Computed values

Q: What does r2SCAN + T-matrix and Boltzmann transport give for P on N's site in β-Si3N4 (space group P63/m) (6h N site, neutral, P relaxed off the site, 1e20 defects/cm³) (remark: this method missed its lab check; this method makes the pure crystal's conductivity far too high)?
A: The average rate of phonon scattering by defects at 2 THz from bond-stiffness changes alone is 0.31 ns⁻¹, the average rate of phonon scattering by defects at 3 THz from bond-stiffness changes alone is 3.9 ns⁻¹, the average rate of phonon scattering by defects at 4 THz from bond-stiffness changes alone is 7.4 ns⁻¹, the average rate of phonon scattering by defects at 6 THz from bond-stiffness changes alone is 82 ns⁻¹, the average rate of phonon scattering by defects at 8 THz from bond-stiffness changes alone is 110 ns⁻¹ and the average rate of phonon scattering by defects at 12 THz from bond-stiffness changes alone is 90 ns⁻¹.

Q: What does transition-state theory on RPBE give for one Ir adatom on Ir(111) with substitutional Si at x = 0.25 in the first atomic layer (remark: not checked against measurements; probably depends on the cell's size; the added element's arrangement is assumed; the prefactor is assumed, and may be tenfold off)?
A: The per-path rate constant for adatom exchange with a surface atom at 25 °C is 1.7e+07 s⁻¹, the per-path rate constant for adatom exchange with a surface atom at 100 °C is 2.8e+08 s⁻¹, the per-path rate constant for adatom exchange with a surface atom at 250 °C is 7.4e+09 s⁻¹ and the per-path rate constant for adatom exchange with a surface atom at 400 °C is 4.8e+10 s⁻¹.

Task: estimate the rev-vdW-DF2 result for Ir3Si4 (space group No. 62).
Answer: harmonic formation enthalpy at 298 K -0.615 eV atom⁻¹

Task: estimate the HSE06 on r2SCAN geometries result for an O atom (neighbours Ga at 1.81 Å (which has 4 O), Zn at 2.00 Å (5 O), In at 2.16 Å (5 O); 2.41 Å from the defect) at interstitial H (charge -1; as H on metal; nearest metals Zn at 1.6 Å, In at 2.1 Å, Ga at 2.7 Å, In at 2.8 Å and In at 3.3 Å) in amorphous phase of In-Ga-Zn-O with 2:2:1 cation stoichiometry (remark: such values missed their lab check; a learned potential made the glass; usually not the lowest form at this charge; includes a lasting rearrangement of the glass).
Answer: ¹⁷O NMR quadrupolar coupling parameter C_Q -4.61 MHz and ηQ 0.24

Task: estimate the r2SCAN ΔSCF result for the vacancy–Si complex (VGa–SiGa) in ZnGaInO4 (space group No. 10) (Ga and Zn ordered in rows, charge -2, atom: O with 1 Ga at 1.80 Å and 2 Zn at 1.89 to 2.00 Å, 2.2 Å from the defect) (remark: such values missed their lab check).
Answer: ΔEB(O 1s) relative to the same site in the perfect lattice -1.85 eV, O 1s XPS chemical shift vs. the mean of all oxygen sites in the defect-free crystal -1.58 eV, initial-state component of the oxygen 1s XPS chemical shift, referenced to the same crystallographic site in the defect-free host -1.88 eV and ΔEB(O 1s) due to final-state effects (vs. the same site in the pristine host) 0.03 eV

Q: What does rev-vdW-DF2//r2SCAN+rVV10 give for MoO2Cl2 adsorbed on OH-terminated amorphous HfO2 (6.7 OH nm⁻²) (in-plane cell area 1.19 nm²) (remark: not checked against measurements; one patch of a glass that a learned potential made)?
A: The molecular adsorption energy, E(surface + molecule) − E(surface) − E(molecule) is -1.50 eV.

Q: What does DFT-PBEsol give for pseudomorphic W on 1L-WSe2 (remark: the same calculation in r2SCAN+rVV10 missed its lab check on wetting)?
A: The energy change per atom on transferring metal from its unstrained bulk to monolayer 3 is 1.53 eV.

Task: estimate the r2SCAN+rVV10 result for HNMe2 adsorbed on hydroxylated monoclinic ZrO2(-111), with 4.5 bridging OH per nm² (coverage 0.75 per nm², intact).
Answer: minimum N-Zr distance between adsorbate N and surface Zr 2.46 angstrom and largest C-N bond length change upon adsorption 0.019 angstrom